Calculated properties

r²SCAN gives Zr3CuAl3Si2 in #189 a near-Fermi-level density of states (DOS, window half-width ≈ 0.2 eV) of 0.321 states/eV per atom. HSE12s predicts that Sc2ZrN3 in P-3m1 has a calculated Eg of 0.00 eV. GGA-PBEsol gives the (110) surface of Mg4ZrAg5 in P4/mmm (9.0 Å film) (remark: doubtful) a near-Fermi-level density of states (DOS, window half-width ≈ 0.2 eV) of 0.593 states/eV per atom. BEEF-vdW gives LaAg4Sn in #216 a near-Fermi-level density of states (DOS, window half-width ≈ 0.4 eV) of 0.583 states/eV per atom. r²SCAN predicts that a neutral Ge interstitial in Si6CGe5 in C222 (24-atom cell) has a maximum change in position of a host atom of 1.347 Å. GGA-PBEsol gives the (010) surface of RbO2F2 in C2/m (4.4 Å film) a surface formation energy of 0.13 J m⁻². r²SCAN gives a neutral Y interstitial in Mg3Y3PdCuAl in #143 (supercell of 27 atoms) a maximum change in position of a host atom of 2.676 Å. r²SCAN predicts that a (10-10) slab of HfNbCSn in #186 (8.4 Å slab) has a WF of 3.85 eV. r²SCAN gives a Pb atom occupying a Sb lattice site in Rb2SbF5 in #63 (substitution level 1/4) (remark: doubtful: two programs disagree under PBEsol) a substitution energy of 2.00 eV. PET-MAD-S 1.6 (machine-learned potential) predicts that Be3ZnSeTe3 in #25 has an arithmetic mean of the Voigt and Reuss shear moduli of 38.00 GPa, an isotropic Young's modulus in the Voigt–Reuss–Hill (VRH) scheme of 93.01 GPa, a Poisson's ratio νH in the Hill approximation of 0.224, a polycrystalline longitudinal sound velocity of 4.575 km s⁻¹, a transverse acoustic velocity vT in polycrystalline form of 2.729 km s⁻¹ and a θD from the mean sound velocity of 318.4 K. MS0 predicts that Y6BiSb2O6 in Fmmm (remark: doubtful) has a near-Fermi-level density of states (DOS, window half-width ≈ 0.4 eV) of 0.139 states/eV per atom. r²SCAN gives K3SeO4F in #140 a calculated largest energy gap near the Fermi level of 4.955 eV and a calculated HOMO-LUMO gap of 4.955 eV. r²SCAN+SOC predicts that an Y atom occupying a La lattice site in CaLaPd5P2 in #123 (substitution level 1/4) (remark: doubtful: it includes the strain energy of another functional's geometry) has a substitution energy of 0.12 eV. GGA-PBEsol predicts that a (010) slab of Ba3Au4Cu2 in #12 (4.6 Å slab) has a surface formation energy of 0.81 J m⁻². MS0 gives a (0001) slab of hcp Sn in #194 (16.0 Å slab) a surface formation energy of 0.47 J m⁻². In experiments on Sn (phase not stated), the mean surface energy is 0.685 J/m² (at high temperature, zero creep). r²SCAN predicts that an As atom occupying a Te lattice site (site 1 of 3) in CuHg2AlTe4 in #31 (12.5% As-doped) has an a-axis length of 8.733 Å, a b lattice parameter of 7.614 Å, a unit cell dimension c of 7.271 Å, a ⟨dNN⟩ (dopant site, 4-fold coordination) of 2.480 Å and a relative change in mean atomic volume of -3.079 %. MACE-MPA-0 (machine-learned potential) predicts that a Cd atom occupying an Al lattice site (site 5 of 5) in Ag3Al5 in #99 (substitution level 1/20) has a substitution energy of 0.32 eV. TM predicts that a (11-20) slab of BiGaTeO6 in #149 (7.8 Å slab) has an ionisation energy of 6.97 eV. r²SCAN+rVV10 predicts that a neutral vacancy on the Ni sublattice (site 2 of 4) in Ni4AuAgIn6 in #10 (36-site supercell, all Δμ = 0 relative to the elemental phases) has a formation enthalpy of 0.94 eV. PBEsol+DMFT gives TiMnRuSn in #216 a largest lasting magnetic moment of any d shell in the paramagnetic regime of 1.264 μB, an instantaneous d-shell moment (maximum over sites) of 2.263 μB and a quasiparticle mass enhancement 1/Z of 2.026. optPBE-vdW predicts that the (110) surface of FeCoNi in P4/mmm (6.9 Å film) has a near-Fermi-level density of states (DOS, window half-width ≈ 0.2 eV) of 1.212 states/eV per atom, a spin polarization near EF of -70.70 % and a largest atomic spin magnetic moment of 2.889 μB. r²SCAN gives a neutral vacancy on the S sublattice in Eu2O2S in #164 (supercell of 30 atoms) a near-Fermi-level density of states (DOS, window half-width ≈ 0.4 eV) of 0.700 states/eV per atom, a spin polarization near EF of 99.82 %, a total spin moment per cell of 74 μB and a largest atomic spin magnetic moment of 6.164 μB. r²SCAN+rVV10 gives MnFeSe2F2 in Pm a magnetization M of 1.32 μB per atom. r²SCAN predicts that Ag12AlSn3 in #123 (remark: doubtful: the k-mesh, or the interpolation on it, may be too coarse) has an a-axis length of 4.181 Å and a unit cell dimension c of 16.73 Å. r²SCAN predicts that an Al atom occupying a Sn lattice site (6-fold site) in PdNiAu2Sn4 in #10 (substitution level 1/16) has an a-axis length of 5.468 Å, a b lattice parameter of 4.118 Å, a unit cell dimension c of 7.184 Å, a ⟨dNN⟩ (dopant site, 6-fold coordination) of 2.639 Å and a relative change in mean atomic volume of -1.184 %. WC predicts that K3ZnH5 in #140 has a me* of 0.63 m₀. HSE gives a Cu atom occupying a Co lattice site in TaCoAl5 in #123 (substitution level 1/4) a near-Fermi-level density of states (DOS, window half-width ≈ 0.4 eV) of 0.367 states/eV per atom. HSE predicts that the (010) surface of MgAgInSe3 in Cm (6.4 Å film) has an electron affinity (EA) of 3.89 eV. HSE03 predicts that B2 CoFe in Pm-3m has a near-Fermi-level density of states (DOS, window half-width ≈ 0.4 eV) of 0.157 states/eV per atom, a spin polarization near EF of 52.39 % and a largest atomic spin magnetic moment of 3.330 μB. Measurements on it find an ordered moment of 2.9 μB (for Fe, ordered alloy, neutron diffraction and magnetometer). r²SCAN gives a (100) film of MgLaY (about 8 Å thick, with Zn for the outermost Mg) a WF of 3.15 eV. HSE predicts that a neutral Cu-on-Se antisite defect (next to 2 Cu and 2 Pd) in PdCu2Se4 in #74 (28-site supercell, all Δμ = 0 relative to the elemental phases) (remark: doubtful: it includes the strain energy of another functional's geometry) has a formation enthalpy of 0.98 eV. revTPSS predicts that Ba3Be3AsP2H3 in #146 has a me* of 0.96 m₀.